{"formula": "WO2", "sg": "Pbcn", "case": "element: W", "xc": "PBEsol+U+V (U and V by linear response)", "maximum atomic moment m_max within PBEsol+U+V [μB]": 0.86}
{"formula": "Ti6VTc3O20", "sg": "I41md", "case": "element: V", "xc": "PBEsol+U+V (U and V by linear response)", "maximum atomic moment m_max within PBEsol+U+V [μB]": 1.70}
{"formula": "Co4B6O13", "sg": "I-43m", "case": "element: Co", "xc": "PBEsol+U+V (U and V by linear response)", "maximum atomic moment m_max within PBEsol+U+V [μB]": 2.52}